formula & system & method & remark & transition-state energy (relative to the separated reactants) [eV] & activation barrier (from the adsorbed state) [eV] \\
\hline
a-SiO$_{2}$ slab with 4.1 surface OH per nm² & reaction O-H* + Hf(OtBu)4 → O-Hf(OtBu)3* + tBuOH (Hf(OtBu)4 = tetrakis(tert-butoxo)hafnium) at a full inhibitor layer of acetic acid (bound by AcOH + OH* → C2H3O2* + H2O; 3.4 per nm²), less one molecule per cell,, 1.45 nm² supercell & rev-vdW-DF2//r2SCAN+rVV10 & not checked against measurements; an unconfirmed saddle; one patch of a glass that a learned potential made; the slab has a lower form & -0.55 & 0.37 \\